* TiMo2C2 (No. 166): r²SCAN shear elastic modulus 127 GPa, Young's modulus 330 GPa
* La4Ir6O19 (No. 197): r²SCAN shear elastic modulus 63 GPa, Young's modulus 164 GPa
* AlTiTaO6 (No. 102): r²SCAN+U shear elastic modulus 130 GPa, Young's modulus 331 GPa
* FeOBr (No. 59): r²SCAN+U shear elastic modulus 20 GPa, Young's modulus 49 GPa
* La2NiTiO6 (No. 2): r²SCAN shear elastic modulus 79 GPa, Young's modulus 204 GPa
* ordered Hf0.5Ti0.5O2 (No. 141): r²SCAN shear elastic modulus 49 GPa, Young's modulus 137 GPa
* RbKPdP2 (Cmcm): r²SCAN+rVV10 shear elastic modulus 13 GPa, Young's modulus 34 GPa
* LaMgPt (P-62m): r²SCAN shear elastic modulus 24 GPa, Young's modulus 66 GPa
* Li2Ge2S5 (No. 44): r²SCAN+rVV10 shear elastic modulus 12 GPa, Young's modulus 33 GPa
* ZrTi3 (P6/mmm): r²SCAN shear elastic modulus 51 GPa, Young's modulus 131 GPa
* delafossite AgScO2 (No. 166): r²SCAN shear elastic modulus 40 GPa, Young's modulus 109 GPa
* Cu2CdSiSe3S (Cm): r²SCAN shear elastic modulus 27 GPa, Young's modulus 72 GPa
* BaMoO4 (I41/amd): r²SCAN shear elastic modulus 13 GPa, Young's modulus 37 GPa
* La5AuTe4 (No. 139): r²SCAN shear elastic modulus 24 GPa, Young's modulus 63 GPa
* Cs6K4Pd3Pt2C10 (No. 12): r²SCAN shear elastic modulus 15 GPa, Young's modulus 40 GPa
* ScZrN2 (R-3m): PBEsol shear elastic modulus 165 GPa, Young's modulus 402 GPa
* Cs3AlCH2Te2 (No. 61): r²SCAN shear elastic modulus 4 GPa, Young's modulus 11 GPa
* β-FeP4 (C2/c): r²SCAN shear elastic modulus 126 GPa, Young's modulus 294 GPa
* Ba3SrGa3Al3O12Te (No. 146): r²SCAN shear elastic modulus 34 GPa, Young's modulus 90 GPa
* antifluorite Li2Te (No. 225): r²SCAN+rVV10 shear elastic modulus 20 GPa, Young's modulus 49 GPa
* Zr2N (P42/mnm): PBEsol shear elastic modulus 79 GPa, Young's modulus 207 GPa
* Lu6Cr3Th11O40 (No. 111): r²SCAN shear elastic modulus 61 GPa, Young's modulus 164 GPa
* Si16BC14N (No. 1): r²SCAN shear elastic modulus 196 GPa, Young's modulus 453 GPa
* Tc2Os3C (No. 187): r²SCAN shear elastic modulus 250 GPa, Young's modulus 621 GPa
* CaLuB3O7 (Cmm2): r²SCAN shear elastic modulus 125 GPa, Young's modulus 310 GPa
* In2SbSe2 (C2/m): r²SCAN+rVV10 shear elastic modulus 19 GPa, Young's modulus 47 GPa
* Cu4Si (P213): r²SCAN shear elastic modulus 57 GPa, Young's modulus 154 GPa
* LiNbO2 (No. 194): r²SCAN shear elastic modulus 111 GPa, Young's modulus 273 GPa
* Ge5P12Se5 (No. 6): r²SCAN+rVV10 shear elastic modulus 14 GPa, Young's modulus 35 GPa
* LiMgGa10O16 (C2221): r²SCAN shear elastic modulus 85 GPa, Young's modulus 223 GPa
* RuVO4 (No. 65): r²SCAN shear elastic modulus 111 GPa, Young's modulus 291 GPa
* AgCl (No. 194): r²SCAN shear elastic modulus 6 GPa, Young's modulus 17 GPa [expt.: AgCl (Fm-3m): shear modulus 7.1 GPa, Young's modulus 20 GPa]